Computed values

Q: What does r²SCAN on HSE06 geometries give for tungsten on the gallium site in InGaZnO₄ (indium gallium zinc oxide) (P2/m, #10) (Ga and Zn ordered in rows, charge +1, spin 1, about Cs symmetry, nucleus: In with 6 O at 2.14 to 2.23 Å, 3.69 Å from the atom with the most spin, mean of 2 alike) (remark: the isotropic part lacks core polarization)?
A: The Fermi contact hyperfine parameter a of ¹¹⁵In is 116 MHz and the b(¹¹⁵In) (A∥ = a + 2b) is 1.97 MHz.